formula & space group & case & method & remark & result \\
\hline
VTi2HfO8 & Cmmm & biaxial ε∥ = +1.6%, (010) plane & DFT-LDA & - & maximum distance from V to its first-shell neighbors 1.951 Å; strain component in the direction normal to (010) -0.541 % \\
VTiSi2 & Pmm2 & biaxial ε∥ = +2.4%, (010) plane & r2SCAN meta-GGA & - & maximum distance from V to its first-shell neighbors 2.897 Å; strain component in the direction normal to (010) -2.235 % \\
TaNbV2N4 & Pm & -1.5% uniaxial strain along [100] & DFT (PBE) & - & maximum distance from V to its first-shell neighbors 2.246 Å; average Poisson strain 0.349 % \\
V4BiAgO12 & P-1 & - & DFT (PBE) & - & maximum distance from V to its first-shell neighbors 2.032 Å \\
NbVO4 & Cmmm & biaxial ε∥ = +1.5%, (001) plane & DFT (PBEsol) & - & maximum distance from V to its first-shell neighbors 1.997 Å; strain component in the direction normal to (001) -1.312 % \\
HfVS2Se2 & - & 2D slab, strained +1.5% along both in-plane axes & DFT (PBE) & doubtful & maximum distance from V to its first-shell neighbors 2.576 Å \\
V2CoS2Se2 & Cm & biaxial ε∥ = -0.5%, (001) plane & DFT-LDA & - & maximum distance from V to its first-shell neighbors 2.796 Å; strain component in the direction normal to (001) 0.322 % \\
VLi2Se2 & Fmm2 & biaxial ε∥ = -1%, (001) plane & DFT (PBEsol) & - & maximum distance from V to its first-shell neighbors 2.498 Å; strain component in the direction normal to (001) 0.860 % \\
V3HfO8 & Pmmm & biaxial ε∥ = +1.5%, (001) plane & DFT (PBEsol) & - & maximum distance from V to its first-shell neighbors 2.020 Å; strain component in the direction normal to (001) -0.671 % \\
Ti3VO8 & Cm & -1.5% biaxial strain in the (001) plane & DFT (PBE) & - & maximum distance from V to its first-shell neighbors 1.664 Å; strain component in the direction normal to (001) 1.512 % \\
VCa2N3 & C2/c & biaxial ε∥ = +2.25%, (001) plane & DFT (PBEsol) & - & maximum distance from V to its first-shell neighbors 1.864 Å; strain component in the direction normal to (001) -1.265 % \\
NaLiV2Se4 & P2/m & +1.5% uniaxial strain along [001] & DFT (PBEsol) & - & maximum distance from V to its first-shell neighbors 2.599 Å; average Poisson strain -0.350 % \\
W3V2Ta & Cmmm & [100] axis strained uniaxially by -0.75% & DFT-LDA & - & maximum distance from V to its first-shell neighbors 3.078 Å; average Poisson strain 0.263 % \\
TiTaV2C4 & P2/c & biaxial ε∥ = -0.75%, (100) plane & DFT (PBE) & - & maximum distance from V to its first-shell neighbors 2.134 Å; strain component in the direction normal to (100) 0.461 % \\
V2GeO4F2 & Pnma & biaxial ε∥ = -2%, (100) plane & r2SCAN meta-GGA & - & maximum distance from V to its first-shell neighbors 2.008 Å; strain component in the direction normal to (100) 1.326 % \\
MoW4V3Zr2 & Cmm2 & [010] axis strained uniaxially by +2% & r2SCAN meta-GGA & - & maximum distance from V to its first-shell neighbors 3.137 Å; average Poisson strain -0.591 % \\
VTi3Si4 & Pmmm & biaxial ε∥ = +1.5%, (010) plane & DFT (PBE) & - & maximum distance from V to its first-shell neighbors 2.815 Å; strain component in the direction normal to (010) -1.940 % \\
Co2MoVSi2 & Pmn21 & biaxial ε∥ = +0.75%, (001) plane & DFT (PBEsol) & - & maximum distance from V to its first-shell neighbors 3.203 Å; strain component in the direction normal to (001) -0.574 % \\
AgSeVO5 & Pbcm & biaxial ε∥ = +1.5%, (100) plane & DFT (PBEsol) & - & maximum distance from V to its first-shell neighbors 2.016 Å; strain component in the direction normal to (100) -2.071 % \\
VNb2N3 & Immm & pressure: 1.5 GPa & DFT (PBEsol) & - & maximum distance from V to its first-shell neighbors 2.151 Å; volumetric change -0.460 % \\
NbMo2VO8 & Pmmm & pressure: 12 GPa & r2SCAN meta-GGA & doubtful & maximum distance from V to its first-shell neighbors 1.949 Å; volumetric change -4.040 % \\
V2NbTaO10 & Pm & biaxial ε∥ = +0.5%, (100) plane & DFT (PBE) & - & maximum distance from V to its first-shell neighbors 1.988 Å; strain component in the direction normal to (100) -0.136 % \\
VHfO4 & Pc & biaxial ε∥ = -1%, (001) plane & DFT (PBEsol) & - & maximum distance from V to its first-shell neighbors 2.229 Å; strain component in the direction normal to (001) 0.865 % \\
VFeBa2O6 & Pmm2 & biaxial ε∥ = -3%, (100) plane & DFT (PBEsol) & - & maximum distance from V to its first-shell neighbors 1.965 Å; strain component in the direction normal to (100) 2.120 % \\